Calculated properties

| Crystal | Symmetry | System | Theory | Result |
|---|---|---|---|---|
| Sn2Cd2Se3Te | C2/m, monoclinic | pressure: 0.5 GPa | DFT-r2SCAN | maximum first-shell Te–neighbour separation r_max 3.091 Å; (V − V_0)/V_0 -0.888 % |
| Cd3Zn2STe4 | Cm, monoclinic | pressure: 3 GPa | DFT-HSE06 | maximum first-shell Te–neighbour separation r_max 2.793 Å; (V − V_0)/V_0 -5.632 % |
| Ge3SeTe2 | Pmmn, orthorhombic | under uniaxial strain of -2.4% in the [100] direction | DFT-r2SCAN | maximum first-shell Te–neighbour separation r_max 3.073 Å; average transverse strain 0.356 % |
| C2N2Te | Cmce, orthorhombic | pressure: 1.5 GPa | HSE06+D3 | maximum first-shell Te–neighbour separation r_max 2.080 Å; (V − V_0)/V_0 -11.52 % |
| tellurite (tellurium dioxide) | - | under biaxial strain of -4.5% in the (001) plane | HSE06+D3 | maximum first-shell Te–neighbour separation r_max 2.119 Å; relative change in the (001) interplanar spacing 3.973 % |
| BeZnSeTe | Pmm2 | - | DFT-r2SCAN | maximum first-shell Te–neighbour separation r_max 2.594 Å |
| Bi2TeO6 | Cmce | at 9 GPa | DFT-r2SCAN | maximum first-shell Te–neighbour separation r_max 1.922 Å; (V − V_0)/V_0 -6.405 % |
| MoReS2Te2 | Imm2, orthorhombic | under biaxial strain of -0.8% in the (001) plane | DFT-r2SCAN | maximum first-shell Te–neighbour separation r_max 2.895 Å; relative change in the (001) interplanar spacing 0.838 % |